Relaxed structures from a DFT study of Na on Al's site in Al4Sb3As (P-43m)

They can include metastable forms and reference structures, such as a clean host or a free molecule. Learned potentials proposed many of the starting structures, and made any amorphous part.

A periodic cell (Al23As6NaSb18, charge -2), relaxed in HSE06:
48
Lattice="-6.0351 -6.0351 6.0351 -6.0351 6.0351 6.0351 -6.0351 0 -12.0703" pbc="T T T"
Sb -9.012 0.037 -9.086
Al -10.52 -1.422 -7.461
Al -7.455 1.564 -7.523
As -6.017 0.06 -6.084
Sb -9.006 -2.931 -5.974
As -12.049 -0.002 -6.021
Sb -9.052 3.045 -6.011
Na -10.803 -4.81 -4.78
Al -7.445 -1.382 -4.626
Al -10.61 1.472 -4.58
Al -4.582 1.47 -4.642
Al -13.479 -1.429 -4.491
Sb -3.059 0.005 -3.083
Sb -6.057 -2.993 -3.004
Sb -11.989 -2.933 -2.972
Sb -15.084 0.031 -2.96
Sb -9.041 0.014 -3.01
Sb -12.05 3.042 -3.023
Al -4.571 -1.464 -1.464
Al -7.48 1.465 -1.454
Al -10.563 4.611 -1.454
Al -10.651 -1.379 -1.4
Al -13.526 1.556 -1.396
Sb -9.027 -2.976 -0.003
As -6.027 -0.014 -0.024
Sb -9.07 2.986 0.027
As -12.089 0.053 0.059
Al -4.554 1.418 1.387
Al -13.529 -1.417 1.529
Al -7.46 -1.449 1.473
Al -10.632 1.457 1.504
Al -7.491 4.554 1.454
Sb -6.02 2.937 2.949
Sb -12.032 -3.026 3.019
Sb -9.037 0.001 3.045
Sb -6.011 -2.993 3.064
Sb -15.026 0.026 3.1
Al -7.527 -4.622 4.531
Al -4.617 4.517 4.528
Al -10.595 -1.463 4.613
Al -13.493 1.428 4.626
Al -7.46 1.449 4.611
As -6.307 5.75 5.754
Sb -9.12 2.944 6.046
Sb -8.997 -3.003 6.054
As -12.055 -0.023 6.08
Al -7.537 4.518 7.444
Al -10.649 1.415 7.54

A periodic cell (Al23As6NaSb18, charge -1, net moment 1 μB), relaxed in HSE06:
48
Lattice="-6.0351 -6.0351 6.0351 -6.0351 6.0351 6.0351 -6.0351 0 -12.0703" pbc="T T T"
Al -7.495 1.565 -7.537
Al -10.553 -1.45 -7.44
As -6.07 0.084 -6.061
Sb -9.106 3.058 -6.051
Sb -9.041 -3.005 -5.955
As -12.061 0.006 -6.026
Na -10.623 -5.013 -4.569
Al -7.491 -1.404 -4.64
Al -10.621 1.47 -4.586
Al -4.591 1.48 -4.637
Al -13.469 -1.455 -4.519
Sb -3.067 0.017 -3.083
Sb -12.095 3.053 -3.072
Sb -11.988 -2.993 -2.997
Sb -6.042 -2.968 -3.035
Sb -15.065 0.014 -2.975
Sb -9.051 0.019 -3.022
Al -4.576 -1.446 -1.465
Al -7.493 1.472 -1.474
Al -10.658 -1.401 -1.446
Al -13.538 1.558 -1.425
Al -10.713 4.596 -1.424
Sb -9.048 -2.955 0.005
As -6.041 0.003 -0.038
As -12.058 0.08 0.003
Sb -9.069 3.037 -0.012
Al -1.52 -1.465 1.365
Al -13.478 -1.447 1.376
Al -4.568 1.421 1.398
Al -7.456 -1.434 1.465
Al -10.62 1.475 1.482
Al -7.492 4.577 1.456
Sb -6.035 2.951 2.949
Sb -12.052 -2.991 3.012
Sb -6.016 -2.993 3.048
Sb -9.043 0.013 3.024
Sb -3.006 0.018 3
Sb -14.777 -0.216 3.331
Al -7.53 -4.6 4.525
Al -4.663 4.566 4.512
Al -10.59 -1.445 4.61
Al -7.472 1.455 4.6
Al -13.405 1.532 4.702
As -6.255 5.86 5.806
Sb -9.016 -3.008 6.048
Sb -9.118 2.96 6.032
As -12.031 -0.012 6.096
Al -10.617 1.431 7.55

A periodic cell (Al23As6NaSb18), relaxed in HSE06:
48
Lattice="-6.0351 -6.0351 6.0351 -6.0351 6.0351 6.0351 -6.0351 0 -12.0703" pbc="T T T"
Sb -9.041 -0.011 -9.05
Al -10.611 -1.47 -7.444
Al -7.535 1.465 -7.429
Sb -8.665 -2.841 -6.233
As -12.06 -0.036 -5.988
As -6 0.079 -6.038
Sb -9.1 3.062 -5.995
Na -10.749 -4.492 -5.018
Al -10.605 1.425 -4.576
Al -4.591 1.525 -4.604
Al -13.466 -1.527 -4.51
Al -7.345 -1.374 -4.54
Sb -3.091 0.001 -3.08
Sb -15.09 -0.055 -2.985
Sb -9.044 -0.026 -3.013
Sb -12.039 3.054 -3.043
Sb -12.059 -3.034 -2.84
Al -13.403 1.35 -1.497
Al -7.481 1.45 -1.458
Al -10.614 4.681 -1.485
Al -10.586 -1.455 -1.384
Al -4.558 -1.456 -1.433
Sb -8.983 -2.986 0.046
As -6.03 -0.012 -0.015
Sb -9.053 3.051 -0.041
As -12.007 0.009 0.052
Al -4.582 1.416 1.418
Al -13.547 -1.377 1.469
Al -7.434 -1.435 1.502
Al -10.579 1.487 1.469
Al -7.501 4.575 1.459
Sb -12.089 -2.974 3.028
Sb -9.038 0.003 3.041
Sb -15.044 0.158 3.049
Sb -6.059 2.939 2.964
Sb -6.031 -3.047 3.077
Sb -12.032 3.014 3.054
Al -7.56 -4.66 4.535
Al -4.667 4.514 4.542
Al -10.601 -1.455 4.619
Al -7.472 1.429 4.623
Al -13.454 1.466 4.661
As -6.276 5.807 5.819
Sb -9.017 -3.038 6.045
As -12.055 -0.025 6.082
Sb -9.102 2.945 6.059
Al -10.626 1.413 7.539
Al -7.541 4.531 7.452

A periodic cell (Al23As6NaSb18), relaxed in HSE06 with forces of up to 0.12 eV/Å left:
48
Lattice="-6.0351 -6.0351 6.0351 -6.0351 6.0351 6.0351 -6.0351 0 -12.0703" pbc="T T T"
Al -7.507 1.43 -7.446
Sb -8.698 -2.73 -6.276
As -12.064 -0.002 -6.001
As -5.977 0.06 -6.035
Sb -9.057 3.046 -6.022
Na -10.726 -4.446 -5.007
Al -13.484 -1.496 -4.563
Al -10.589 1.449 -4.581
Al -4.581 1.518 -4.595
Al -7.344 -1.35 -4.519
Sb -3.086 -0.018 -3.08
Sb -15.081 -0.061 -2.968
Sb -9.036 0.001 -3.003
Sb -12.039 3.032 -3.034
Sb -12.064 -2.945 -2.831
Al -13.419 1.375 -1.482
Al -10.596 4.634 -1.471
Al -4.57 -1.473 -1.443
Al -7.472 1.458 -1.445
Al -10.552 -1.407 -1.35
Sb -8.98 -3 0.041
As -6.026 -0.024 -0.013
Sb -9.062 3.019 -0.019
As -12.039 0.012 0.07
Al -4.583 1.422 1.409
Al -7.432 -1.45 1.497
Al -13.576 -1.376 1.501
Al -10.581 1.469 1.487
Al -7.502 4.557 1.452
Sb -12.087 -2.981 3.025
Sb -9.035 -0.02 3.044
Sb -3.004 -0.009 2.997
Sb -6.051 2.938 2.966
Sb -6.029 -3.069 3.071
Sb -15.116 0.144 3.062
Sb -12.059 2.992 3.052
Al -7.542 -4.694 4.542
Al -10.603 -1.466 4.615
Al -4.619 -1.419 4.577
Al -13.48 1.419 4.648
Al -7.487 1.439 4.607
Al -4.667 4.503 4.555
As -6.228 5.823 5.865
Sb -9.012 -3.055 6.03
As -12.049 -0.039 6.085
Sb -9.105 2.945 6.058
Al -7.527 4.514 7.444
Al -10.615 1.395 7.531

A periodic cell (Al23As6NaSb18, net moment 2 μB), relaxed in DD-RSH-CAM:
48
Lattice="-6.0351 -6.0351 6.0351 -6.0351 6.0351 6.0351 -6.0351 0 -12.0703" pbc="T T T"
Al -7.517 1.414 -7.459
Sb -8.848 -2.854 -6.119
As -5.989 0.04 -6.055
As -12.058 0.019 -6.031
Sb -9.062 3.037 -6.027
Na -10.854 -4.521 -4.737
Al -7.38 -1.375 -4.551
Al -10.609 1.459 -4.572
Al -4.582 1.489 -4.607
Sb -3.068 -0.017 -3.083
Sb -6.021 -3.017 -2.988
Sb -15.088 -0.024 -2.97
Sb -9.03 0.015 -3.018
Sb -12.067 3.035 -3.027
Sb -12.21 -2.783 -2.775
Al -10.595 4.625 -1.487
Al -4.566 -1.461 -1.449
Al -13.461 1.419 -1.444
Al -7.469 1.457 -1.446
Al -10.543 -1.362 -1.344
Sb -8.999 -3.013 0.021
As -6.025 -0.022 -0.018
Sb -9.059 3.021 -0.02
As -12.041 0.035 0.071
Al -4.579 1.412 1.416
Al -7.493 4.562 1.442
Al -7.445 -1.453 1.474
Al -13.532 -1.416 1.475
Al -10.591 1.48 1.492
Sb -6.035 -3.056 3.05
Sb -12.067 -3.005 3.018
Sb -9.04 -0.017 3.029
Sb -3.001 -0.034 2.992
Sb -6.039 2.95 2.957
Sb -15.032 0.077 3.054
Al -7.528 -4.682 4.533
Al -4.65 4.514 4.545
Al -10.603 -1.465 4.603
Al -4.607 -1.448 4.592
Al -13.462 1.428 4.635
Al -7.484 1.445 4.581
As -6.212 5.835 5.859
Sb -9.021 -3.058 6.02
Sb -9.105 2.943 6.037
As -12.047 -0.035 6.074
Al -7.493 -1.424 7.447
Al -7.525 4.511 7.42
Al -10.626 1.408 7.517

A periodic cell (Al23As6NaSb18, charge -1, net moment 1 μB), relaxed in DD-RSH-CAM:
48
Lattice="-6.0351 -6.0351 6.0351 -6.0351 6.0351 6.0351 -6.0351 0 -12.0703" pbc="T T T"
Sb -9.026 0.007 -9.043
Al -10.636 -1.42 -7.454
Al -7.465 1.542 -7.5
Sb -8.741 -2.782 -6.187
As -5.989 0.082 -6.076
As -12.083 -0.008 -5.978
Sb -9.061 3.038 -6.01
Na -10.702 -4.563 -4.997
Al -10.598 1.452 -4.576
Al -4.566 1.493 -4.62
Al -13.493 -1.476 -4.469
Al -7.347 -1.328 -4.54
Sb -3.067 -0.012 -3.076
Sb -11.983 -2.994 -2.973
Sb -6.024 -3.017 -2.984
Sb -15.119 -0.014 -2.963
Sb -9.047 -0.004 -2.993
Sb -12.042 3.033 -3.016
Al -13.442 1.395 -1.453
Al -10.57 4.664 -1.499
Al -4.563 -1.465 -1.44
Al -10.635 -1.437 -1.402
Al -7.475 1.454 -1.444
Sb -9.001 -2.99 0.006
As -6.028 -0.024 -0.01
Sb -9.066 3.026 -0.019
As -12.038 0.008 0.072
Al -4.568 1.408 1.412
Al -7.455 -1.45 1.487
Al -13.533 -1.424 1.513
Al -10.599 1.475 1.48
Al -7.492 4.552 1.457
Sb -12.049 -3.022 3.025
Sb -9.045 -0.006 3.045
Sb -15.042 0.111 3.003
Sb -6.037 2.931 2.966
Sb -6.044 -3.035 3.08
Al -7.546 -4.668 4.562
Al -10.603 -1.471 4.622
Al -13.488 1.417 4.625
Al -7.477 1.436 4.618
Al -4.654 4.504 4.559
As -6.263 5.789 5.843
Sb -9.006 -3.025 6.065
As -12.059 -0.03 6.081
Sb -9.111 2.942 6.065
Al -10.651 1.416 7.54
Al -7.54 4.514 7.467

A periodic cell (Al23As6NaSb18, charge -2), relaxed in DD-RSH-CAM:
48
Lattice="-6.0351 -6.0351 6.0351 -6.0351 6.0351 6.0351 -6.0351 0 -12.0703" pbc="T T T"
Sb -9.016 0.037 -9.084
Al -10.52 -1.42 -7.454
Al -7.446 1.562 -7.532
As -6.019 0.058 -6.079
Sb -9.018 -2.939 -5.962
As -12.05 0.009 -6.023
Sb -9.048 3.039 -6.018
Na -10.812 -4.829 -4.792
Al -7.451 -1.38 -4.623
Al -10.607 1.472 -4.576
Al -4.583 1.475 -4.644
Al -13.471 -1.425 -4.492
Sb -3.06 0.009 -3.087
Sb -6.055 -2.99 -3.004
Sb -11.973 -2.941 -2.986
Sb -15.08 0.032 -2.962
Sb -9.038 0.022 -3.002
Sb -12.055 3.034 -3.018
Al -4.563 -1.467 -1.465
Al -10.567 4.616 -1.46
Al -10.649 -1.379 -1.401
Al -7.478 1.471 -1.45
Al -13.531 1.552 -1.386
Sb -9.022 -2.968 0.003
As -6.023 -0.018 -0.03
Sb -9.076 2.993 0.023
As -12.086 0.049 0.061
Al -4.556 1.413 1.387
Al -13.536 -1.415 1.528
Al -7.454 -1.444 1.478
Al -10.633 1.459 1.505
Al -7.492 4.551 1.457
Sb -12.033 -3.021 3.019
Sb -9.043 0.001 3.043
Sb -6.013 2.938 2.951
Sb -6.004 -2.992 3.064
Sb -15.032 0.037 3.094
Al -7.526 -4.618 4.528
Al -4.61 4.519 4.527
Al -10.592 -1.465 4.617
Al -13.497 1.432 4.625
Al -7.465 1.45 4.605
As -6.317 5.739 5.744
Sb -8.994 -3.004 6.061
As -12.062 -0.026 6.077
Sb -9.118 2.939 6.055
Al -10.652 1.407 7.541
Al -7.537 4.519 7.451

A periodic cell (Al23As6NaSb18, charge -1, net moment 1 μB), relaxed in DD-RSH-CAM:
48
Lattice="-6.0351 -6.0351 6.0351 -6.0351 6.0351 6.0351 -6.0351 0 -12.0703" pbc="T T T"
Al -7.493 1.565 -7.538
Al -10.554 -1.45 -7.438
As -6.071 0.085 -6.062
Sb -9.105 3.058 -6.051
As -12.061 0.005 -6.026
Sb -9.046 -3.01 -5.948
Na -10.624 -5.019 -4.569
Al -7.491 -1.403 -4.642
Al -10.621 1.469 -4.586
Al -4.591 1.478 -4.639
Al -13.466 -1.456 -4.52
Sb -3.066 0.018 -3.082
Sb -12.095 3.053 -3.072
Sb -11.98 -2.998 -3.002
Sb -6.044 -2.968 -3.036
Sb -15.063 0.013 -2.974
Sb -9.052 0.018 -3.022
Al -4.576 -1.446 -1.465
Al -7.493 1.473 -1.474
Al -10.659 -1.4 -1.445
Al -13.537 1.558 -1.422
Al -10.713 4.599 -1.426
Sb -9.049 -2.955 0.004
As -6.042 0.003 -0.039
As -12.059 0.081 0.004
Sb -9.071 3.036 -0.012
Al -1.519 -1.464 1.366
Al -13.48 -1.444 1.376
Al -4.569 1.419 1.397
Al -7.456 -1.433 1.464
Al -10.621 1.474 1.483
Al -7.492 4.578 1.455
Sb -6.034 2.951 2.949
Sb -12.052 -2.991 3.011
Sb -6.015 -2.992 3.049
Sb -9.043 0.013 3.025
Sb -3.006 0.018 3.001
Sb -14.781 -0.211 3.327
Al -7.53 -4.598 4.526
Al -4.662 4.566 4.513
Al -10.592 -1.444 4.611
Al -7.471 1.455 4.602
Al -13.406 1.531 4.702
As -6.254 5.861 5.806
Sb -9.016 -3.007 6.049
Sb -9.119 2.959 6.033
As -12.032 -0.012 6.096
Al -10.617 1.429 7.551

A periodic cell (Al23As6NaSb18), relaxed in DD-RSH-CAM:
48
Lattice="-6.0351 -6.0351 6.0351 -6.0351 6.0351 6.0351 -6.0351 0 -12.0703" pbc="T T T"
Sb -9.044 -0.011 -9.05
Al -10.612 -1.471 -7.44
Al -7.535 1.462 -7.429
Sb -8.667 -2.842 -6.231
As -12.06 -0.036 -5.988
As -6 0.08 -6.037
Sb -9.098 3.062 -5.995
Na -10.749 -4.491 -5.022
Al -10.605 1.424 -4.577
Al -13.463 -1.528 -4.51
Al -7.344 -1.373 -4.541
Sb -3.091 0.002 -3.081
Sb -15.088 -0.056 -2.986
Sb -9.045 -0.027 -3.013
Sb -12.037 3.052 -3.042
Sb -12.054 -3.04 -2.842
Al -13.403 1.349 -1.496
Al -7.481 1.449 -1.458
Al -10.615 4.683 -1.486
Al -10.586 -1.456 -1.383
Al -4.558 -1.456 -1.433
Sb -8.981 -2.986 0.046
As -6.03 -0.012 -0.016
Sb -9.054 3.051 -0.042
As -12.006 0.008 0.053
Al -10.627 -4.508 1.43
Al -4.582 1.415 1.416
Al -13.549 -1.373 1.47
Al -7.432 -1.434 1.502
Al -10.579 1.487 1.468
Al -7.5 4.575 1.458
Sb -12.091 -2.973 3.027
Sb -9.038 0.004 3.042
Sb -15.052 0.164 3.045
Sb -6.058 2.939 2.964
Sb -6.03 -3.047 3.078
Sb -12.033 3.013 3.054
Al -7.559 -4.659 4.536
Al -4.666 4.515 4.543
Al -10.603 -1.454 4.62
Al -7.471 1.429 4.625
Al -13.454 1.463 4.661
As -6.276 5.807 5.82
Sb -9.016 -3.037 6.045
As -12.055 -0.025 6.083
Sb -9.101 2.946 6.061
Al -10.626 1.412 7.539
Al -7.539 4.531 7.455

A periodic cell (Al23As6NaSb18), relaxed in DD-RSH-CAM:
48
Lattice="-6.0351 -6.0351 6.0351 -6.0351 6.0351 6.0351 -6.0351 0 -12.0703" pbc="T T T"
Al -7.508 1.431 -7.445
Sb -8.696 -2.741 -6.269
As -12.064 -0.005 -5.999
As -5.98 0.062 -6.034
Sb -9.059 3.047 -6.02
Na -10.729 -4.44 -5.017
Al -13.479 -1.5 -4.559
Al -10.591 1.447 -4.581
Al -4.584 1.521 -4.596
Al -7.344 -1.352 -4.52
Sb -3.088 -0.016 -3.081
Sb -15.08 -0.063 -2.969
Sb -9.037 -0.002 -3.004
Sb -12.04 3.032 -3.033
Sb -12.057 -2.958 -2.835
Al -13.419 1.371 -1.481
Al -10.6 4.642 -1.473
Al -4.569 -1.471 -1.442
Al -10.555 -1.412 -1.352
Al -7.472 1.456 -1.446
Sb -8.978 -2.999 0.042
As -6.026 -0.023 -0.014
Sb -9.062 3.024 -0.024
As -12.036 0.011 0.069
Al -4.583 1.42 1.409
Al -13.576 -1.371 1.498
Al -7.429 -1.448 1.499
Al -10.58 1.471 1.484
Al -7.502 4.559 1.452
Sb -12.091 -2.978 3.025
Sb -9.035 -0.018 3.044
Sb -3.006 -0.011 3
Sb -6.051 2.938 2.966
Sb -6.029 -3.069 3.072
Sb -15.119 0.153 3.054
Sb -12.056 2.993 3.053
Al -7.543 -4.693 4.542
Al -10.604 -1.465 4.616
Al -4.617 -1.426 4.585
Al -13.479 1.42 4.649
Al -7.484 1.437 4.61
Al -4.666 4.504 4.555
As -6.228 5.823 5.866
Sb -9.011 -3.054 6.031
As -12.05 -0.039 6.084
Sb -9.105 2.944 6.059
Al -7.528 4.515 7.447
Al -10.617 1.394 7.531
